Simulation summary

At the SOGGA level, ZrPtPd2 in No. 63 shows a formation energy of -0.92 eV per atom. At the r²SCAN+D3(BJ) level, HgGaBr4 in No. 2 (at a pressure of 3 GPa) (remark: without LO-TO splitting) shows a highest zone-center phonon frequency of 302 cm⁻¹. According to DFT-PBEsol, RbK4CuO2Te in No. 123 (remark: doubtful) has a static dielectric constant of 7.7. At the DFT-PBEsol level, Hf2ZrCo3Zn3In3 in No. 44 shows a volume of 15.7 Å³ per atom.